DFT results

Task: estimate the r2SCAN result for CaNiP₂ in I4̄m2, tetragonal.
Answer: reflectance (450 nm) 32 %, reflectance (550 nm) 28 %, reflectance (633 nm) 42 % and reflectance (650 nm) 45 %

Q: What does r2SCAN give for Y₃AsP₂ in I4/mmm, tetragonal?
A: The reflectance (450 nm) is 34 %, the reflectance (550 nm) is 35 %, the reflectance (633 nm) is 37 % and the reflectance (650 nm) is 37 %.

Q: What does r2SCAN give for Ti₂AlO in P6₃/mmc, hexagonal?
A: The reflectance (450 nm) is 55 %, the reflectance (550 nm) is 54 %, the reflectance (633 nm) is 54 % and the reflectance (650 nm) is 55 %.

Q: What does r2SCAN give for Sr6PdAg5 in Cmmm?
A: The reflectance (450 nm) is 49 %, the reflectance (550 nm) is 52 %, the reflectance (633 nm) is 45 % and the reflectance (650 nm) is 44 %.

Q: What does r2SCAN give for Ag₂ZnInS₄ in I4̄, tetragonal?
A: The reflectance (450 nm) is 17 %, the reflectance (550 nm) is 12 %, the reflectance (633 nm) is 10 % and the reflectance (650 nm) is 9 %.

Task: estimate the r2SCAN+rVV10 result for AgHg2InS4 in Cm.
Answer: reflectance (450 nm) 25 %, reflectance (550 nm) 24 %, reflectance (633 nm) 23 % and reflectance (650 nm) 23 %

Task: estimate the r2SCAN result for Y₂NiC₄ in Ibam, orthorhombic.
Answer: reflectance (450 nm) 40 %, reflectance (550 nm) 41 %, reflectance (633 nm) 42 % and reflectance (650 nm) 42 %

Task: estimate the r2SCAN result for Sr2RhPt3Sb4 in P-4m2.
Answer: reflectance (450 nm) 36 %, reflectance (550 nm) 46 %, reflectance (633 nm) 48 % and reflectance (650 nm) 51 %